1. yttrium selenide fluoride(112̄0) slab [#194], slab thickness = 9.9 Å: HISS (remark: doubtful: it includes the strain energy of another functional's geometry) surface energy 0.78 J/m2
2. Al₂AgCo(100) slab [#119], slab thickness = 11.0 Å: PET-OMat-S (machine-learned potential) surface energy 1.42 J/m2
3. MgAs2O6 [P-31m], (11-20) surface, 4.8 Å film: SCAN+rVV10 (remark: doubtful: it includes the strain energy of another functional's geometry) surface energy 1.49 J/m2
4. BaYPt2 [P4/mmm], (110) surface, 5.0 Å film: PET-OMAD-S (machine-learned potential) surface energy 0.64 J/m2
5. BaAgP [P63/mmc], (11-20) surface, 8.9 Å film: HSE06 surface energy 0.75 J/m2
6. Ni₂Ca(101̄0) slab [#194], slab thickness = 8.6 Å: HSE06 (remark: doubtful: it includes the strain energy of another functional's geometry) surface energy 1.00 J/m2
7. RuCaBa₂O₆(110) slab [#225], slab thickness = 5.9 Å: vdW-DF2 (remark: not the ground state; doubtful: it includes the strain energy of another functional's geometry) surface energy 1.16 J/m2
8. Zn₃Hg₂S₂Te₃(010) slab [#44], slab thickness = 8.5 Å: SevenNet-0 (machine-learned potential) surface energy 0.12 J/m2
9. AlTaTiN(112̄0) slab [#187], slab thickness = 7.5 Å: r²SCAN+SOC (remark: doubtful: it includes the strain energy of another functional's geometry) surface energy 2.42 J/m2
10. TaTi₂(101̄1) slab [#191], slab thickness = 9.1 Å: PET-MAD-S 1.6 (machine-learned potential) (remark: doubtful: the cells may differ in a second way, such as a distortion that only some of them made, so their differences needn't come from the stated change) surface energy 2.36 J/m2
11. GaZnTa₄C₂(112̄0) slab [#187], slab thickness = 7.7 Å: PBEsol surface energy 2.93 J/m2
12. RhZrAs(101̄0) slab [#189], slab thickness = 22.9 Å: r²SCAN (remark: doubtful: the cell's symmetry or starting geometry may have kept it from a lower structure) surface energy 1.99 J/m2
13. W₄TaTi₃(010) slab [#35], slab thickness = 9.0 Å: HSE06 (remark: doubtful: it includes the strain energy of another functional's geometry) surface energy 2.82 J/m2
14. ScAl2 [P6/mmm], (11-20) surface, 6.7 Å film: LDA (remark: doubtful: it includes the strain energy of another functional's geometry) surface energy 1.57 J/m2
15. scandium sesquitelluride(010) slab [#71], slab thickness = 8.7 Å: r²SCAN surface energy 0.32 J/m2
16. SnCoTi₄(101) slab [#124], slab thickness = 6.0 Å: PET-OMat-S (machine-learned potential) surface energy 1.31 J/m2
17. BiBaS₂F(100) slab [#129], slab thickness = 10.3 Å: LDA (remark: doubtful: it includes the strain energy of another functional's geometry) surface energy 0.72 J/m2
18. scheelite-type barium molybdate(VI), (001) surface, slab thickness = 6.3 Å: r²SCAN+rVV10 surface energy 0.54 J/m2
19. CuAu-type IrNb(101) slab, slab thickness = 6.9 Å: HISS (remark: doubtful: it includes the strain energy of another functional's geometry) surface energy 2.76 J/m2
20. La₂LiSbO₆(010) slab [#14], slab thickness = 5.7 Å: r²SCAN surface energy 1.24 J/m2
21. BiPdMg₂(110) slab [#123], slab thickness = 9.3 Å: r²SCAN+SOC surface energy 0.63 J/m2
22. Sn5SSe4 [I4/mmm], (100) surface, 6.3 Å film: PBEsol surface energy 0.52 J/m2
23. Zr3RuZn2 [P-3m1], (10-10) surface, 15.9 Å film: r²SCAN+SOC (remark: doubtful: it includes the strain energy of another functional's geometry) surface energy 1.77 J/m2
24. SrAuCuSi2 [I-4m2], (100) surface, 6.4 Å film: HSE06 (remark: doubtful: it includes the strain energy of another functional's geometry) surface energy 1.04 J/m2